Calculated properties

PBEsol ΔSCF on r²SCAN+rVV10 geometries run on fluorine-terminated anatase TiO2(101) (5.2 terminal F/nm², 5.2 bridging F/nm²), surface F atom (bonded to Mo of the adsorbate; 0.4 Å above the adsorbate-free surface's top heavy atom) beside reacted MoO2Cl2 (turned into Cl2FMoO2 (with F from the slab, on F and Ti)), areal coverage of 0.86 per square nanometer (remark: its lab check passed, but had no case like this; other products may be lower) finished: F 1s BE (vs. E_vac of the adsorbate-free surface, one-point calibration to experiment) = 691.03 eV
PBEsol ΔSCF on HSE06 geometries run on a-HfO2 on a-InGa3Zn2O8, added F atom (bonded to 1 Hf at 1.99 Å; 1.1 Å into the amorphous InGa3Zn2O8 from the interface) at an O vacancy with added F (charge +1; 1.1 Å into the amorphous InGa3Zn2O8 from the interface) in a stack (remark: atoms' shifts narrowly missed their lab check; one small model of the interface; includes a wider rearrangement of the stack) finished: F 1s core level to amorphous InGa3Zn2O8 VBM energy separation (calibrated to one measured peak) = 682.56 eV
r²SCAN ΔSCF on r²SCAN+rVV10 geometries run on clean Al(111), F atom (bonded to 2 Al of the surface) of reacted NF3 (split into N (on Al) and 3 × F (on Al)), areal coverage of 0.91 per square nanometer (remark: its lab check passed, but had no case like this; other products may be lower) finished: F 1s BE (vs. E_F, one-point calibration to experiment) = 686.03 eV
HSE06 ΔSCF on r²SCAN+rVV10 geometries run on bare β-Si3N4(10-10), F atom (in F4W; bonded to W; one of 4 alike) of reacted WF6 (split into F4W (on N) and 2 × F (on Si)), coverage 0.76 per nm² (remark: its lab check passed, but had no case like this; other products may be lower; less sure, as electrons probably drifted into a level that the hole pulls down) finished: F 1s BE (vs. E_vac of the adsorbate-free surface, one-point calibration to experiment) = 690.76 eV
HSE06 ΔSCF on r²SCAN+rVV10 geometries run on Si(100)-(2×1), with one F on each dimer atom, surface F atom (bonded to Si of the adsorbate; 0.2 Å above the adsorbate-free surface's top heavy atom) beside reacted Si(OEt)4 (split into C6H15FO3Si (with F from the slab, with no bond to the surface) and C2H5O (on Si)), coverage 0.85 per nm² (remark: its lab check passed, but had no case like this; other products may be lower) finished: F 1s BE (vs. E_vac of the adsorbate-free surface, one-point calibration to experiment) = 691.63 eV
HSE06 ΔSCF run on orthorhombic Hf0.5Zr0.5O2(100)/amorphous SiO2 stack, added F atom (bonded to 1 Zr at 2.12 Å and 1 Hf at 2.12 Å with an angle of 122°; 0.4 Å into the orthorhombic Hf0.5Zr0.5O2 from the interface) at an O vacancy with added F (charge +1; 0.4 Å into the orthorhombic Hf0.5Zr0.5O2 from the interface) in a stack (remark: atoms' shifts narrowly missed their lab check; one small model of the interface; the alloy is an ordered stand-in) finished: core-level F 1s binding energy (from the valence band maximum of orthorhombic Hf0.5Zr0.5O2, calibrated to one measured line) = 682.40 eV
PBEsol ΔSCF on r²SCAN+rVV10 geometries run on hydroxylated bixbyite In2O3(111) surface with 3.4 bridging OH groups per nm², F atom (bonded to In of the surface; accepting 2 H bonds from O) of reacted HF (split into F (on In) and H (on O)), areal coverage of 0.56 per square nanometer (remark: its lab check passed, but had no case like this; other products may be lower) finished: F 1s BE (vs. E_vac of the adsorbate-free surface, one-point calibration to experiment) = 687.86 eV
PBEsol ΔSCF on r²SCAN+rVV10 geometries run on hydroxylated h-La2O3(0001) with 10.0 OH nm⁻², F atom (in F5W; bonded to W; F-W 1.87 Å) of the adsorbed product of the step O-H* + WF6 → O-WF5* + HF, areal coverage of 0.83 per square nanometer (remark: its lab check passed, but had no case like this; one of several forms of this termination; the surface is metastable, as it has a lower form; the product may have lower forms; a little less sure, as it converged slowly) finished: F 1s BE (vs. E_vac of the adsorbate-free surface, one-point calibration to experiment) = 688.40 eV
PBEsol ΔSCF on r²SCAN+rVV10 geometries run on dimerized (100) surface of Si0.5Ge0.5 with (2×1) periodicity and one chlorine atom adsorbed on each dimer atom, F atom (bonded to Si of the surface; F-surface Si 1.63 Å) of reacted F2 (split into 2 × F (on Si)), areal coverage of 0.82 per square nanometer (remark: one random arrangement of the alloy; other products may be lower) finished: F 1s BE (vs. E_vac of the adsorbate-free surface, one-point calibration to experiment) = 691.39 eV
r²SCAN ΔSCF on r²SCAN+rVV10 geometries run on surface-fluorinated (-111)-oriented monoclinic HfO2 (fluorine areal density 18.3 nm⁻²), F atom (bonded to C; F-C 1.35 Å) of intact adsorbed hexafluorobutadiene, areal coverage of 0.76 per square nanometer (remark: its lab check passed, but had no case like this; the surface is metastable, as it has a lower form) finished: F 1s BE (vs. E_vac of the adsorbate-free surface, one-point calibration to experiment) = 693.07 eV
r²SCAN ΔSCF on r²SCAN+rVV10 geometries run on AlN(0001) with 3/4 ML of F (1 ML = one per top-layer Al atom), surface F atom (bonded to Al; level with the adsorbate-free surface's top heavy atom; F-Al 1.66 Å; one of 2 alike) beside reacted SiMe3Cl (split into C3H9Si (on F) and Cl (on Al)), areal coverage of 1.00 per square nanometer (remark: its lab check passed, but had no case like this; the slab has an unscreened polarization field; the slab's own field lowers the top's lines by roughly 0.55 eV against the substrate's; other products may be lower) finished: F 1s BE (vs. E_vac of the adsorbate-free surface, one-point calibration to experiment) = 690.32 eV
HSE06 ΔSCF on r²SCAN+rVV10 geometries run on clean bixbyite Y2O3(111) surface, F atom (in F5Mo; bonded to Mo; F-Mo 1.84 Å; one of 3 alike) of reacted MoF6 (split into F5Mo (on O and Y) and F (on Y)), areal coverage of 0.52 per square nanometer (remark: its lab check passed, but had no case like this; other products may be lower; less sure, as electrons probably drifted into a level that the hole pulls down) finished: F 1s BE (vs. E_vac of the adsorbate-free surface, one-point calibration to experiment) = 690.39 eV